DFT results

beta-Si3N4 [P63/m], Ge on Si's site next to a vacancy of N, charge -2, spin 1/2, on the N site with 3 Si at a mean 1.74 Å, about Cs symmetry, nucleus: N with 2 Si at 1.69 to 1.72 Å and 1 Ge at 2.01 Å, 2.01 Å from the atom with the most spin | DD-PBE0 on HSE06 geometries | isotropic part of the nitrogen-14 hyperfine tensor -4.08 MHz | ¹⁴N anisotropic hyperfine constant b (A∥ = a + 2b) -0.27 MHz | C_Q(¹⁴N) -2.97 MHz | N↑ − N↓ in the atom's Voronoi cell -0.006 electrons